Crystal; Space group; System; Theory; Cell length a [Å]; c-axis lattice parameter [Å]; Mass per unit volume [g/cm3]; Average nearest-neighbour interatomic distance [Å]; d_avg (I site to first-shell neighbours) [Å]
Cu2LiCsI6; I-4m2, #119; at p = 1.5 GPa; r2SCAN meta-GGA; 7.759; 11.37; 4.988; 2.826; 2.699